nitrogen substituting for oxygen in amorphous gallium zinc oxide with Ga:Zn = 2:1, charge +1, as N bonded to an O, with O bonded to Ga at 1.92 Å, Ga at 2.01 Å, and N bonded to Ga at 1.91 Å, Ga at 1.92 Å by DFT (r2SCAN) (remark: a learned potential made the glass) -> O-N bond length 1.517 Å, highest harmonic wavenumber of the defect's atoms, with the host held 798 cm-1, Bader charge of that O -0.93 e, Bader charge of that N -0.86 e